DFT results

Formula; Space group; Case; Functional; Remark; Formation energy per atom [eV per atom]; lab value
SrAg4; No. 139; -; r²SCAN+SOC; -; -0.13; -
Ag2Au6Sn; No. 44; -; PBEsol; -; -0.05; -
In5SnSb2AsTe; No. 1; -; r²SCAN; -; -0.26; -
ZrSnS4; No. 26; -; LAK; doubtful: it includes the strain energy of another functional's geometry; -1.10; -
Bi3Sb5O4S8; No. 44; -; PBEsol+D3; doubtful: it includes the strain energy of another functional's geometry; -0.74; -
Cd4ZnSe4S; P1; -; PET-OMat-S (machine-learned potential); -; -0.64; -
BaAg4Sb2; P42/mnm; -; r²SCAN+SOC; doubtful: it includes the strain energy of another functional's geometry; -0.37; -
HfGe2; No. 180; -; HSE06; doubtful: it includes the strain energy of another functional's geometry; -0.46; -
Sc2Sb2SeS5; No. 6; -; PET-OMat-S+D3(BJ) (machine-learned potential); -; -1.15; -
LiCuAg2Cl4; No. 121; -; PBEsol; -; -0.77; -
BaGe7As10P2; No. 2; -; PBEsol; -; -0.15; -
MgCd3Te2Se2; No. 35; -; PBEsol+D3(BJ); -; -0.50; -
Sc6Pd2GaSn3; No. 107; -; SevenNet-l3i5 (machine-learned potential); -; -0.70; -
Ta7Rh6; No. 166; -; r²SCAN; -; -0.45; -
Cu2ZnSiO4; No. 12; -; SCAN+rVV10; doubtful: it includes the strain energy of another functional's geometry; -1.69; -
Sc2Ag2Al; Cmmm; -; r²SCAN-L; doubtful: it includes the strain energy of another functional's geometry; -0.26; -
Cu2HgSiTe2S2; No. 42; -; HSE06; -; -0.33; -
Cs2TeCl4Br2; No. 139; -; r²SCAN+D4; -; -1.52; -
CoGa2; No. 139; -; MACE-MPA-0 (machine-learned potential); -; -0.22; -
LaIrCoP2; No. 119; -; vdW-DF-cx; doubtful: it includes the strain energy of another functional's geometry; -0.95; -
SiTe; No. 164; -; rVV10; -; 0.11; -
Sr3Ga2As4; No. 12; -; r²SCAN; -; -1.00; -
KTlAu2Te2; P-3m1; -; r²SCAN; -; -0.50; -
LaYPt2; No. 38; -; r²SCAN+D3(BJ)-ATM; -; -1.30; -
ordered Sn0.0625Si0.4375Ge0.5; No. 156; -; PBEsol; -; 0.05; -
Ga3NAsSb; No. 44; -; SevenNet-0 (machine-learned potential); -; -0.05; -
Sn4GeSe10; C2/m; sheet, 1 layer; rVV10; -; -0.15; -
BaAl2O4; No. 11; -; WC; doubtful: it includes the strain energy of another functional's geometry; -2.97; BaAl2O4 (hexagonal, P63): formation enthalpy -2324.2 kJ/mol, or -3.4412 eV/atom (298 K)
Ti2V3Si4; No. 14; -; LDA; doubtful: it includes the strain energy of another functional's geometry; -0.75; -
Nb3WMo4; No. 123; -; revTPSS; -; -0.11; -
TlInCuCl2Br2; Cmcm; -; PBEsol; -; -0.72; -
Ni2In3Sn; No. 224; -; r²SCAN; -; -0.19; -